Na2LiFe3O6 in C2/m was studied in LAK (remark: doubtful: it includes the strain energy of another functional's geometry), where its ΔH_mix relative to NaFeO2 (R-3m) and LiFeO2 (R-3m) equals 16.16 meV per atom.